Simulation summary

OH-terminated α-cristobalite SiO$_2$(101), 4.9 single SiOH/nm², reaction O-H* + Ni(dmamp)2 → O-Ni(dmamp)* + Hdmamp (first ligand exchange; dmamp = 1-dimethylamino-2-methyl-2-propoxo), A = 1.63 nm² per surface cell; HSE06-D3(BJ)//r2SCAN+rVV10 (remark: not checked against measurements); pre-reaction adsorption energy, negative when bound: -1.88 eV; reaction energy after desorption of the gaseous product, relative to the separated reactants: -0.70 eV; reaction energy from separated reactants to adsorbed products, before desorption: -1.77 eV; desorption energy of the gaseous product: 1.07 eV
β-phase Si$_3$N$_4$ (0001) surface functionalized with NH$_2$ at 6.0 groups/nm² and NH at 6.0 groups/nm², etch step (*N)TiF3 + HCl(g) → *NH + TiClF3(g) (HCl breaking the last Ti-N back bond; once the site has reacted with 2 HF; Ti in place of the reacting Si atom; the site also has a dative bond to *NH; the site also has a dative bond to *NH2), simulation cell of 1.50 nm²; HSE06-D3(BJ)//r2SCAN+rVV10 (remark: not checked against measurements; a proton is already shared or passed in the adsorbed state; the reference surface relaxed to a lower form); initial-state adsorption energy E$_{ad}$ (negative for binding): -1.27 eV
Cl-passivated Ge(111), reaction BH3(g) + Cl* → BH2* + HCl(g) (exchange with a surface group; the two bonds swap partners) at a surface Ge atom, A = 1.25 nm² per surface cell; HSE06-D3(BJ)//r2SCAN+rVV10 (remark: not checked against measurements); pre-reaction adsorption energy, negative when bound: -0.27 eV; reaction energy after desorption of the gaseous product, relative to the separated reactants: 0.29 eV; reaction energy from separated reactants to adsorbed products, before desorption: 0.13 eV; desorption energy of the gaseous product: 0.17 eV
Si(111) with a monolayer of Cl (one on each outermost Si atom), etch step (*Si)3SiCl + H2O(g) → (*Si)2SiCl(OH) + *SiH (H2O breaking the Si-Si back bond), simulation cell of 1.15 nm²; HSE06-D3(BJ)//r2SCAN+rVV10 with a CCSD(T) cluster correction (remark: not checked against measurements); initial-state adsorption energy E$_{ad}$ (negative for binding): -0.09 eV; energy of reaction (infinitely separated reactants to product): 0.50 eV
otherwise clean GaN(10-10), strained by −1.5% in its plane, reaction NH3(g) + CH3* → NH2* + CH4(g) (exchange with a surface group; the molecule's H atom bonds to the surface group's C atom, and the rest of the molecule stays on the surface) at a surface Ga atom, a neighbouring N bears H, 1.28 nm² cell; RPBE//r2SCAN+rVV10 (remark: not checked against measurements); pre-reaction adsorption energy, negative when bound: -1.02 eV; reaction energy after desorption of the gaseous product, relative to the separated reactants: -0.41 eV; reaction energy from separated reactants to adsorbed products, before desorption: -0.26 eV; desorption energy of the gaseous product: -0.15 eV
bare rutile GeO2(110), etch step Br2(g) → Br (on 1 Ge) + Br (on 1 O) (Br2 breaking its Br-Br bond), 1.07 nm² cell; HSE06-D3(BJ)//r2SCAN+rVV10 (remark: not checked against measurements; sensitive to the slab's thickness); initial-state adsorption energy E$_{ad}$ (negative for binding): -0.74 eV; energy of reaction (infinitely separated reactants to product): -0.51 eV
clean GaP(001)-2×4 with mixed dimers, reaction In(CH3)3(g) → In(CH3)2* + CH3* (dissociative adsorption; In(CH3)2 goes to the P atom and CH3 to the Ga atom) at the two atoms of one dimer (bare Ga and bare P), 2.36 nm² cell; ωB97M-V//r2SCAN+rVV10 (remark: not checked against measurements); pre-reaction adsorption energy, negative when bound: -0.91 eV
clean InN (10$\bar{1}$0) facet, reaction N2H4(g) → NH2* + NH2* (dissociative adsorption; NH2 goes to the N atom and NH2 to the In atom) at two bonded surface atoms (bare In and bare N), A = 1.61 nm² per surface cell; rev-vdW-DF2//r2SCAN+rVV10 (remark: not checked against measurements); pre-reaction adsorption energy, negative when bound: -1.74 eV; E$_{rxn}$ (product vs. separated reactants): -1.98 eV
fluorinated ($\bar{1}$11) facet of m-ZrO$_2$ carrying 18.0 F per square nanometre, ligand transfer F* + BCl3 → Cl* + BFCl2, which hands Cl to a top Zr atom (originally bonded to 5 F and 3 O; already with 1 Cl in place of as many F), surface area of 1.33 nm² per cell; r2SCAN+rVV10 (remark: not checked against measurements; the starting surface has a lower form; the surface is metastable, as it has a lower form); binding energy of the reactant on the surface before reaction (negative if bound): -0.44 eV; overall reaction energy for the lowest-energy surface structure found, separated reactants to separated products: -0.02 eV
H-terminated Si$_{0.5}$Ge$_{0.5}$(100)-(2×1) with one H per dimer atom, etch step (*Ge)2(*SiH)Ge• + SF6(g) → (*Ge)2(*SiH)GeF + SF5(g) (the dangling bond taking F from SF6), simulation cell of 1.22 nm²; HSE06-D3(BJ)//r2SCAN+rVV10 with a ωB97M-V cluster correction (remark: not checked against measurements; one random arrangement of the alloy); initial-state adsorption energy E$_{ad}$ (negative for binding): -0.23 eV; relative energy of the separated products (separated reactants = 0): -0.38 eV; reaction energy from separated reactants to adsorbed products: -0.72 eV; desorption energy of the gas-phase product: 0.34 eV
hydroxylated rutile SnO$_2$(110) at terminal and bridging OH coverages of 4.7 and 4.7 per nm², reaction O-SnCl3* + H2O → O-SnCl2(OH)* + HCl (co-reactant's ligand exchange; following O-H* + SnCl4 → O-SnCl3* + HCl; the grafted Sn is bonded to one O and one OH of the surface), A = 1.29 nm² per surface cell; rev-vdW-DF2//r2SCAN+rVV10 (remark: not checked against measurements; sensitive to the slab's thickness); pre-reaction adsorption energy, negative when bound: -0.63 eV; reaction energy after desorption of the gaseous product, relative to the separated reactants: 0.51 eV; energy change from the separated reactants to the separated products, at the energetically preferred site found: 0.33 eV; reaction energy from separated reactants to adsorbed products, before desorption: 0.20 eV; desorption energy of the gaseous product: 0.31 eV
hydroxylated α-Al$_2$O$_3$(0001) slab carrying 15.3 bridging OH groups per square nanometre, reaction O-H* + BF3 → O-BF2* + HF (first ligand exchange), in-plane supercell area of 1.37 nm²; rev-vdW-DF2//r2SCAN+rVV10 (remark: not checked against measurements); reactant E$_{ad}$ (negative for exothermic adsorption): -1.41 eV; ΔE from infinitely separated reactants to infinitely separated products: -0.15 eV; reaction energy from isolated reactants to adsorbed products (before desorption): -0.84 eV; desorption energy of the gas-phase product: 0.69 eV